Calculated properties

| crystal | case | theory | remark | ΔG° at 25 °C [kJ/mol] |
|---|---|---|---|---|
| aqueous conversion of [Cu(C2H6O2)(H2O)2]⁺ (distorted T-shaped, singlet, ligand bound by 1 alcohol OH, protonated at alcohol O and coordinated alcohol O) to [Cu(C2H6O2)(H2O)3]⁺ (tetrahedral, singlet, ligand bound by 1 alcohol OH, protonated at alcohol O and coordinated alcohol O) | balanced by liquid water; ligand, in any protonation state: ethylene glycol | r2SCAN-D4/SMD//B3LYP-D4 with no outer waters | not checked against measurements | 7.2 |
| aqueous conversion of [Cd(CH2N5)2(H2O)4] (distorted octahedral, singlet, ligand bound by 2 ring N) to [Cd(CH2N5)2(H2O)2] (tetrahedral, singlet, ligand bound by 2 ring N) | balanced by liquid water; ligand, in any protonation state: 5-aminotetrazolate | LC-ωPBE-D3(BJ)/SMD//B3LYP-D4 with no outer waters | not checked against measurements | 0.9 |
| aqueous conversion of [Mg(C2H7O7P2)(H2O)4]⁺ (octahedral, singlet, ligand bound by 2 phosphoryl O, protonated at alcohol O and phosphoryl O ×3) to [Mg(C2H7O7P2)(H2O)5]⁺ (octahedral, singlet, ligand bound by 1 phosphoryl O, protonated at alcohol O and phosphoryl O ×3) | balanced by liquid water; ligand, in any protonation state: 1-hydroxyethane-1,1-diphosphonate | PBE0-D3(BJ)/SMD//B3LYP-D4 with no outer waters | not checked against measurements | 7.2 |
| aqueous conversion of [Au(C10H13N2O8)(OH)]⁻ (distorted square pyramidal, singlet, ligand bound by 2 amine N and 2 carboxyl O, protonated at carboxyl O) to [Au(C10H12N2O8)]⁻ (square planar, singlet, ligand bound by 2 amine N and 2 carboxyl O) | balanced by liquid water; ligand, in any protonation state: ethylenediaminetetraacetate | ωB97M-V/SMD//B3LYP-D4 with no outer waters | not checked against measurements | -11.1 |
| aqueous conversion of [VO(C5H7O2)(H2O)3]⁺ (distorted octahedral, doublet, ligand bound by 2 carbonyl O) to [VO(C5H7O2)(H2O)2]⁺ (square pyramidal, doublet, ligand bound by 2 carbonyl O) | balanced by liquid water; ligand, in any protonation state: acetylacetonate | r2SCAN-D4/SMD//B3LYP-D4 with no outer waters | not checked against measurements | 5.6 |
| the aqueous conversion of [Zr(C7H5O3)(OH)3(H2O)2] (distorted octahedral, singlet, ligand bound by 1 carboxyl O, protonated at phenolic O) to [Zr(C7H4O3)(OH)2(H2O)2] (octahedral, singlet, ligand bound by 1 carboxyl O and 1 phenolic O) | balanced by liquid water; ligand, in any protonation state: salicylate | PBE0-D3(BJ)/SMD//B3LYP-D4 with no outer waters | not checked against measurements | -2.4 |
| aqueous conversion of [Sn(NH2OH)(H2O)4]²⁺ (roughly square pyramidal, singlet, ligand bound by 1 O on N, protonated at amine N) to [Sn(NH2OH)(H2O)3]²⁺ (seesaw, singlet, ligand bound by 1 O on N, protonated at amine N) | balanced by liquid water; ligand, in any protonation state: hydroxylamine | LC-ωPBE-D3(BJ)/SMD//B3LYP-D4 with no outer waters | not checked against measurements | -4.1 |
| aqueous conversion of [NiI2(H2O)4] (octahedral, triplet) to [NiI2(H2O)3] (square pyramidal, triplet) | balanced by liquid water | LC-ωPBE-D3(BJ)/SMD//B3LYP-D4 with no outer waters | not checked against measurements | 14.8 |
| aqueous conversion of [RuO2(C4H4O6)(H2O)] (trigonal bipyramidal, triplet, ligand bound by 1 alcohol O and 1 carboxyl O, protonated at alcohol O and carboxyl O) to [RuO2(C4H4O6)(H2O)2] (octahedral, triplet, ligand bound by 1 alcohol O and 1 carboxyl O, protonated at alcohol O and carboxyl O) | balanced by liquid water; ligand, in any protonation state: L-tartrate | ωB97M-V/SMD//B3LYP-D4 with no outer waters | not checked against measurements | 17.8 |
| aqueous conversion of [Co(C6H6O7)(H2O)3]⁺ (octahedral, singlet, ligand bound by 1 alcohol OH and 2 carboxyl O, protonated at carboxyl O and coordinated alcohol O) to [Co(C6H6O7)(H2O)3]⁺ (octahedral, singlet, ligand bound by 1 alcohol O and 2 carboxyl O, protonated at carboxyl O ×2) | ligand, in any protonation state: citrate | r2SCAN-D4/SMD//B3LYP-D4 with no outer waters | not checked against measurements; a species may have a lower form | -3.9 |
| the aqueous conversion of [AsO(C2H3O2)2(OH)2]⁻ (trigonal bipyramidal, singlet, ligand bound by 2 carboxyl O) to [As(C2H3O2)2(OH)4]⁻ (octahedral, singlet, ligand bound by 2 carboxyl O) | balanced by liquid water; ligand, in any protonation state: acetate | PBE0-D3(BJ)/SMD//B3LYP-D4 with no outer waters | not checked against measurements | 8.5 |
| aqueous conversion of [Hf(C9H6NO)(OH)(H2O)5]²⁺ (dodecahedral, singlet, ligand bound by 1 phenolic O and 1 ring N) to [Hf(C9H7NO)(OH)2(H2O)4]²⁺ (capped trigonal prismatic, singlet, ligand bound by 1 phenolic O, protonated at ring N) | balanced by liquid water; ligand, in any protonation state: 8-hydroxyquinolinate | LC-ωPBE-D3(BJ)/SMD//B3LYP-D4 with no outer waters | not checked against measurements | 1.0 |
| the aqueous conversion of [Mn(C6H5O7)(OH)(H2O)4]²⁻ (distorted octahedral, sextet, ligand bound by 1 carboxyl O, protonated at alcohol O) to [Mn(C6H5O7)(OH)]²⁻ (tetrahedral, sextet, ligand bound by 1 alcohol OH and 2 carboxyl O, protonated at coordinated alcohol O) | balanced by liquid water; ligand, in any protonation state: citrate | LC-ωPBE-D3(BJ)/SMD//B3LYP-D4 with no outer waters | not checked against measurements | -53.1 |
| aqueous conversion of [Ge(C2H4O2)(OH)4]²⁻ (octahedral, singlet, ligand bound by 2 alcohol O) to [Ge(C2H5O2)(OH)5]²⁻ (octahedral, singlet, ligand bound by 1 alcohol O, protonated at alcohol O) | balanced by liquid water; ligand, in any protonation state: ethylene glycol | ωB97M-V/SMD//B3LYP-D4 with no outer waters | not checked against measurements | 25.6 |
| aqueous conversion of [RuO2(H2PO4)(OH)(H2O)] (trigonal bipyramidal, singlet, ligand bound by 1 phosphoryl O, protonated at phosphoryl O ×2) to [RuO2(H2PO4)(OH)(H2O)] (trigonal bipyramidal, triplet, ligand bound by 1 phosphoryl O, protonated at phosphoryl O ×2) | ligand, in any protonation state: phosphate | LC-ωPBE-D3(BJ)/SMD//B3LYP-D4 with no outer waters | not checked against measurements; a closed shell was kept, though an open one is lower | -16.3 |
| the aqueous conversion of [Cu(NH3)2(H2O)4]³⁺ (octahedral, triplet) to [Cu(NH3)2(H2O)4]³⁺ (octahedral, singlet) | - | ωB97M-V/SMD//B3LYP-D4 with 12 explicit outer waters and a learned potential's vibrations | not checked against measurements; unsure by about 10 kJ/mol | 11.0 |